Computed values

Formula	Symmetry	System	Functional	Remark	Energy relative to the Cm order with 67% unlike pairs [meV/atom]
Cs3PSeS2	Cc	-	DFT (LDA)	doubtful: it includes the strain energy of another functional's geometry	-1.037
GaCd₂LiSe₃S	No. 9	-	MS0	doubtful: it includes the strain energy of another functional's geometry	39.34
Cu₂MgSiSSe₃	No. 1	P1 order with 67% unlike pairs	HSEsol	doubtful: it includes the strain energy of another functional's geometry	12.72
SnCdCu₂S₃Se	No. 9	-	r²SCAN-L	doubtful: it includes the strain energy of another functional's geometry	75.51
CdIn2SnAs3P	Cc	-	DFT (r2SCAN)	-	14.93
MgHgZn2TeSe3	Cm	Cm order with 50% unlike pairs	DFT (PBEsol)	-	-6.001
Ag₂MgSiTeSe₃	No. 8	Cm order with 50% unlike pairs	DFT (r2SCAN)	-	84.58
Ag2CdSnSTe3	Cm	Cm order with 50% unlike pairs	DFT (LDA)	doubtful: it includes the strain energy of another functional's geometry	2.305
GaHg₂CuSe₃S	No. 8	Cm order with 50% unlike pairs	hybrid DFT (HSE06)	doubtful: it includes the strain energy of another functional's geometry	-3.800
GaAgMg₂Te₃Se	No. 1	-	PET-OMat-S (machine-learned potential)	-	6.847
Cu2CdGeSeS3	Cm	Cm order with 50% unlike pairs	DFT (PBEsol)	-	19.96
HgCu₂SiSeTe₃	No. 9	-	hybrid DFT (HSE06)	doubtful: it includes the strain energy of another functional's geometry	113.6
Zn₃Cd₂SeSTe₃	No. 8	-	DFT (r2SCAN)	-	-9.624
HgZn₂CdSe₃Te	No. 8	Cm order with 50% unlike pairs	DFT (r2SCAN)	-	7.621
ZnCu₂SiSSe₃	No. 8	Cm order with 50% unlike pairs	AM05	doubtful: it includes the strain energy of another functional's geometry	4.217
ZnAg₂SiSSe₃	No. 8	Cm order with 50% unlike pairs	DFT (PBEsol)	-	-18.22